* Tl2Rb3Cl5 (space group No. 123): r²SCAN, of the electrons alone, at long wavelengths birefringence 0.080, refractive index 1.842
* Sn2SiSe4 (space group No. 7): r²SCANh magnetic moment 0.00 μB/atom
* Ga8CoHf2 (space group No. 123): r2SCAN meta-GGA volume 16.1 Å³/atom
* zavaritskite (BiOF) (space group P4/nmm): HSE06 hybrid DFT theoretical least direct gap 4.51 eV [observed: band gap 3.4 eV]
* ErSI (space group No. 166), temperature: 300, mass of: I, mass: 35.5: Boltzmann equation in r²SCAN+rVV10, with I's mass set to 35.5 share of the lattice thermal conductivity that is tunnelling between modes at 300 K by the Boltzmann equation in r2SCAN, with one element's mass changed 2 %, share of the heat-carrying phonons' scattering that is by four-phonon collisions at 300 K by the Boltzmann equation in r2SCAN, with one element's mass changed 6 %, free path beyond which half of the heat is carried at 300 K by the Boltzmann equation in r2SCAN, with one element's mass changed 32.3 nm
* CdSbS2Br (space group No. 12): r2SCAN meta-GGA electron effective mass 0.43 m_e
* Ba2SnB2O6 (space group No. 12): r2SCAN meta-GGA volume 14.7 Å³/atom
* LiN (space group No. 119): anisotropic Eliashberg theory in PBEsol superconducting temperature by anisotropic Eliashberg theory 0.0 K
* Sr7ClF13 (space group No. 174): r2SCAN meta-GGA magnetic moment 0.00 μB/atom
* MnNiGaGe2 (space group P4/nmm): r2SCAN meta-GGA volume 15.1 Å³/atom
* TiCaN2 (space group No. 129): HSE06 hybrid DFT theoretical band gap 1.93 eV
* SbTe2 (space group P-3m1): r2SCAN meta-GGA root-mean-square Fermi velocity 6.98 10⁵ m/s, mean plasma frequency within the layers in r2SCAN 4.67 eV
* Mn4Ca2As3P (space group No. 164): r²SCAN+rVV10 largest atomic moment 3.99 μB, magnetisation 0.00 T, lead of parallel spins over the best other order -359 meV per magnetic atom
* NbNaO2F2 (space group No. 7): r²SCAN+rVV10 lowest optical vibration at Γ 77 cm⁻¹, highest vibration at Γ, with the longitudinal shift 919 cm⁻¹
* AlAgMg (space group No. 62): r²SCAN, for the best-conducting or the mean polarisation energy of the lowest plasmon for the best-conducting or the mean polarisation 10.77 eV
* rutile TiO2 (space group No. 136): r2SCAN meta-GGA density 4.25 g/cm³, energy above competing phases 14 meV/atom, cohesive energy 6.77 eV/atom [observed: density 4.25 g/cm³ (rutile), cohesive energy 458 kcal/mol (rutile)]
* NbRbS2 (space group No. 194): r2SCAN meta-GGA density 4.74 g/cm³, energy above competing phases 61 meV/atom, cohesive energy 4.61 eV/atom
* Ti3RhH4 (space group P4/mmm): isotropic Eliashberg theory in PBEsol superconducting temperature by isotropic Eliashberg theory 0.6 K
* SnF2 (space group No. 15): r2SCAN meta-GGA theoretical least direct gap 3.53 eV
* Zn2As3Br (space group No. 15): HSE06 hybrid DFT formation energy -0.40 eV/atom
* tetragonal TlS (space group I4/mcm): r2SCAN meta-GGA density 7.34 g/cm³, energy above competing phases 11 meV/atom, cohesive energy 2.84 eV/atom [observed: density 7.61 g/cm³ (tetragonal)]
* HgSb2S4 (space group No. 12): r²SCAN+rVV10 volume 28.3 Å³/atom
* HfScI6 (space group No. 148): r²SCAN+rVV10 ratio of the highest to the middle plasma frequency 9.8
* Nb2ThCaO8 (space group No. 5): DD-r²SCANH with spin-orbit coupling excess of the least direct gap over the band gap by DD-r2SCANH 0.24 eV
* spinel Sc2ZnS4: r2SCAN meta-GGA electron effective mass 0.32 m_e
* SbSCl (space group No. 12): r²SCAN+D4 density 4.06 g/cm³, energy above competing phases 23 meV/atom
* TiCa2GeO6 (space group No. 14): r2SCAN meta-GGA electronic permittivity 4.82, lowest optical vibration at Γ 105 cm⁻¹, highest vibration at Γ, with the longitudinal shift 829 cm⁻¹, lowest polar vibration 105 cm⁻¹, static birefringence 5.29
* YTeSe (space group No. 71): r²SCAN+rVV10, from the optical spectrum plasma energy of the free electrons 4.10 eV
* ZnBaLi7 (space group No. 25): GGA-PBEsol magnetic moment 0.00 μB/atom
* YSiB3O8 (space group No. 19): HSE06 hybrid DFT theoretical band gap 7.36 eV
* TeO2 (space group No. 14): r2SCAN meta-GGA hole mass in the heaviest direction 3.74 mₑ, holes' distance to the next band at their edge 0.36 eV, electrons' least distance to the next band, among the states near their edge 0.42 eV, holes' least distance to the next band, among the states near their edge 0.18 eV, mean electron mass within the layers in r2SCAN 0.55 mₑ
* NbTcSb (space group F-43m): linear response in PBEsol electron-phonon coupling λ 1.18